First-principles data

According to r2SCAN+rVV10, rubidium gold protactinium telluride (Rb$_2$Au$_2$PaTe$_4$) (C2/m) has an energy offset ΔE to the next same-spin valence band of 0.98 eV.
According to r2SCAN+U, potassium sodium uranium chloride (K$_2$NaUCl$_6$) (P2$_1$/c) has an energy offset ΔE to the next same-spin valence band of 0.00 eV.
At the r²SCAN level, Ag2RhV2S6 (P-1) shows an energy offset ΔE to the next same-spin valence band of 0.16 eV.
According to r²SCAN, CrFeP (Pnma) has an energy offset ΔE to the next same-spin valence band of 0.05 eV.
At the r²SCAN level, RbPbPdF6 (Imma) shows an energy offset ΔE to the next same-spin valence band of 0.00 eV.
According to r²SCAN, pyrochlore Ru$_2$Tm$_2$O$_7$ has an energy offset ΔE to the next same-spin valence band of 0.02 eV.
According to r2SCAN+rVV10, K3Ce2ZrSe6 (C2/m) has an energy offset ΔE to the next same-spin valence band of 0.27 eV.
According to r2SCAN+rVV10, thallium cerium scandium telluride (Tl$_2$CeScTe$_4$) (P2/m) has an energy offset ΔE to the next same-spin valence band of 0.05 eV.
At the r²SCAN level, Gd$_4$N$_2$SeS$_2$ (C2/m) shows an energy offset ΔE to the next same-spin valence band of 0.68 eV.
At the r2SCAN+rVV10 level, C$_{20}$H$_{28}$Cl$_2$CoN$_8$O$_{12}$ (P$\bar{1}$) shows an energy offset ΔE to the next same-spin valence band of 0.03 eV and an energy distance to the opposite-spin VBM of 0.01 eV.
According to r2SCAN+rVV10, rubidium thallium silver chloride (Rb$_3$Tl$_3$AgCl$_8$) (C2/m) has an energy offset ΔE to the next same-spin valence band of 0.00 eV.
At the r2SCAN+rVV10 level, rubidium mercury technetium bromide (RbHg$_2$TcBr$_8$) (P$\bar{1}$) shows an energy offset ΔE to the next same-spin valence band of 0.68 eV.
According to r2SCAN+rVV10, AgCmTe2 (P-421m) has an energy offset ΔE to the next same-spin valence band of 0.05 eV.
According to r2SCAN+U+rVV10, WCs$_2$OCl$_5$ (I4mm) has an energy offset ΔE to the next same-spin valence band of 0.70 eV.
At the r2SCAN+rVV10 level, C$_2$H$_7$CuNO$_6$P$_2$ (P2$_1$/c) shows an energy offset ΔE to the next same-spin valence band of 0.00 eV.
At the r2SCAN+U+rVV10 level, rubidium barium chromium bromide (RbBa$_2$CrBr$_8$) (P2/m) shows an energy offset ΔE to the next same-spin valence band of 0.15 eV.
According to r2SCAN+U, SnMoF6 (P-1) has an energy offset ΔE to the next same-spin valence band of 0.18 eV.
At the r²SCAN level, thallium copper fluoride (Tl$_2$CuF$_4$) (I4/mmm) shows an energy offset ΔE to the next same-spin valence band of 0.85 eV.
At the r²SCAN level, lithium bismuth copper fluoride (LiBiCu$_2$F$_8$) (I422) shows an energy offset ΔE to the next same-spin valence band of 0.00 eV.
At the r²SCAN level, RaGdCuO2(BO3) (P4bm) shows an energy offset ΔE to the next same-spin valence band of 0.94 eV.
According to r²SCAN, AcSnRuO6 (P-31c) has an energy offset ΔE to the next same-spin valence band of 0.00 eV.
At the r2SCAN+U level, WCs$_3$Cl$_2$F$_6$ (C2/m) shows an energy offset ΔE to the next same-spin valence band of 0.57 eV and an energy distance to the opposite-spin VBM of 0.63 eV.
According to r2SCAN+U, strontium zinc cobalt oxide (Sr$_{12}$Zn$_2$Co$_6$O$_{25}$) (C2/m) has an energy offset ΔE to the next same-spin valence band of 0.03 eV.
At the r2SCAN+rVV10 level, ordered Rb$_{0.5}$K$_{1.5}$NpTe$_3$ (C2/m) shows an energy offset ΔE to the next same-spin valence band of 0.04 eV.
According to r2SCAN+rVV10, rubidium sodium uranium telluride (Rb$_2$NaUTe$_4$) (P2/m) has an energy offset ΔE to the next same-spin valence band of 0.07 eV.
At the r²SCAN level, PtSrGeO$_6$ (P$\bar{3}$1c) shows an energy offset ΔE to the next same-spin valence band of 0.27 eV.
At the r2SCAN+U level, TlHg2UI6 (R-3) shows an energy offset ΔE to the next same-spin valence band of 0.00 eV.
At the r2SCAN+rVV10 level, rubidium neodymium neptunium sulfide (Rb$_2$Nd$_2$NpS$_6$) (C2/m) shows an energy offset ΔE to the next same-spin valence band of 0.00 eV.
At the r2SCAN+U level, bismuth cobalt iron oxide (Bi$_5$CoFe$_4$O$_{15}$) (P1) shows an energy offset ΔE to the next same-spin valence band of 0.00 eV.
At the r²SCAN level, Cu$_3$TiP$_4$O$_{16}$ (Pm) shows an energy offset ΔE to the next same-spin valence band of 0.11 eV.
At the r²SCAN level, TaEuNaKO$_5$ (P4/nmm) shows an energy offset ΔE to the next same-spin valence band of 0.00 eV.
At the r²SCAN level, strontium calcium iridium oxide (SrCa$_3$IrO$_6$) (C2) shows an energy offset ΔE to the next same-spin valence band of 0.00 eV.